{"compound": "initially clean Mo(100) with 2.5 S atoms added per nm²", "system": "recoil ejection of Mo from the surface, kick along the outward normal to the Mo atom, which has 9 Mo-Mo and 1 Mo-S bonds to the surface and lies 0.98 Å below the highest atom, 0.79 nm² cell at 0 K", "method": "r2SCAN meta-GGA", "remark": "this method missed its lab check on differences between elements' cohesive energies", "ΔE for removal of neutral Mo to infinity (all atoms frozen) [eV]": 6.57}
{"compound": "the gas-phase protolysis Ti(N(CH3)2)3Cp + CH3OH → Ti(N(CH3)2)3(CH3O) + CpH", "method": "ωB97X-D3(BJ)", "S(products) − S(reactants) at 298 K and 1 bar [J/(mol K)]": 47.8, "zero-point energy correction to the reaction enthalpy [kJ/mol]": -7.8}
{"compound": "fluorinated rutile GeO2(110), with 5.6 terminal F and 5.6 bridging F per nm², after adsorbing 3.7 HF per nm²", "system": "1.07 nm² cell", "method": "HSE06//r²SCAN+rVV10", "remark": "a rebuilt layer, which a real surface needn't reach; sensitive to the slab's thickness", "E_v of the slab's upper half relative to E_vac [eV]": -10.41, "lowest empty level of the top half of the slab, measured from vacuum [eV]": -6.30}
{"compound": "reaction Rh(hfac)(CO)2* + O* → Rh(hfac)(CO)* + CO2* on Rh(211) precovered with 5.6 O per nm²", "system": "1.78 nm² cell, hfac: hexafluoroacetylacetonate", "method": "r²SCAN+rVV10//rev-vdW-DF2", "remark": "the same calculation in rev-vdW-DF2 missed its lab check on clean surfaces' barriers; the barrier may be too high, as the path starts above the reactants' lowest state; the clean surface's value is doubtful; the barrier may be too low, as DFT didn't follow the whole path; the slab's lower magnetic state isn't used; it binds differently on the clean surface; the clean surface's cell may differ in width", "coverage-induced shift of the transition-state energy from its clean-surface value, both relative to the gas phase [eV]": 2.74}